| Crystal | System | Theory | Average anion displacement during polarization switching, measured against the cations [Å] | Average effective charge carried by an anion during switching [e] |
|---|---|---|---|---|
| Hf0.5Zr0.5O2:(Sc,Mo) in the polar Pca2₁ phase, on 12.5% and 6.25% of cation sites respectively | fully relaxed at zero stress, one Hf13Zr13Sc4Mo2O64 special quasirandom structure, uniform switching path that exchanges the polar and spacer layers | r²SCAN+rVV10 | 0.517 | -1.95 |
| wz-AlN:Li,P with 4.17% Li and 4.17% P as percentages of all cation sites | zero stress, single Al44Li2P2N48 SQS, homogeneous polarization switching via the nonpolar h-BN-like phase | r²SCAN+rVV10 | 1.175 | -2.98 |
| Pca2₁ ZrO2 with 6.25% Lu on cation sites, compensated by vacancies on 1.56% of O sites | (111)-oriented film at +2% epitaxial strain, biaxial, one Zr30Lu2O63 special quasirandom structure, uniform switching through the Pbcm phase, oxygen ions passing through the cation planes | r²SCAN+rVV10 | 0.773 | -2.01 |
| Pca2₁ Hf0.5Zr0.5O2 with 6.25% Ca on cation sites, compensated by vacancies on 3.12% of O sites | (111)-oriented film at -2% epitaxial strain, biaxial, one Hf15Zr15Ca2O62 special quasirandom structure, uniform switching through the Pbcm phase, oxygen ions passing through the cation planes | r²SCAN+rVV10 | 0.679 | -1.99 |